Simulation summary

Formula; System; Method; Remark; Result
amorphous InGaZnO4 (cooled at 270 K/ps); "O atom (neighbours Ga at 1.84 Å (which has 4 O), Ga at 2.10 Å (4 O), In at 2.10 Å (5 O); 2.43 Å from the defect) at an O vacancy (charge +1; the missing O was bonded to 2 In and 1 Ga; nearest metals Ga at 2.0 Å, In at 2.3 Å, In at 2.6 Å, Zn at 2.8 Å and In at 3.1 Å)"; LAK on r2SCAN geometries; "a learned potential made the glass; this form is never the stable one in HSE06"; "s contribution to the local spin moment in the PAW sphere 0.008 electrons; atomic p spin population (PAW sphere) 0.039 electrons"
a-SiO2 (4.1 OH/nm²); reaction O-H* + SiMe3(NHSiMe3) → O-SiMe3* + SiMe3(NH2) (SiMe3(NHSiMe3) = hexamethyldisilazane), 1.45 nm² supercell; r2SCAN+rVV10; "one patch of a glass that a learned potential made; the reference surface relaxed to a lower form; the slab has a lower form"; length of the new Si-O bond in the product 1.69 Å